Calculated properties

According to r2SCAN+rVV10, a top Zr atom (originally bonded to already come out onto the surface, 6.4 Å from its site, and has 6 F) carrying 4 OCH3 (the surface has 4 F fewer) on fluorinated (-111) facet of m-ZrO₂ carrying 18.0 F per square nanometre (with surface reconstruction, 1.33 nm² surface cell) (remark: includes a rearrangement of the surface; the surface has many rebuilt forms, and lower ones may exist; the surface is metastable, as it has a lower form) has an atoms-in-molecules (AIM) Bader charge of Zr of 2.68 e, a total ligand charge by Bader partitioning of -2.42 e, an outward atomic displacement of Zr of -0.61 Å, a smallest bond length linking the zirconium atom to the surface of 2.39 Å and a residual coordination number of the Zr atom to the surface of 1.